Simulation summary

## ordered NaLuSe1.25S0.75 (Cm)
N12 results
remark: doubtful: it includes the strain energy of another functional's geometry
E_mix (ref. NaLuSe2 and NaLuS2, both R-3m): 10.48 meV atom⁻¹